Calculated properties

Ir3Si (0 0 1) (space group I4/mcm) by r2SCAN meta-GGA -> E_surf 2.79 J/m²